the gas-phase dissociation AlMe2Cl → AlMe2 + Cl was studied in r2SCAN-D4//ωB97X-D3(BJ) (remark: not checked against measurements), where its BDE at 0 K equals 5.20 eV. Within r2SCAN-D4//ωB97X-D3(BJ), the gas-phase dissociation Si(OH)(OtBu)2 → Si(OH)(OtBu) + OtBu (remark: not checked against measurements) is found to have a BDE at 0 K of 3.04 eV.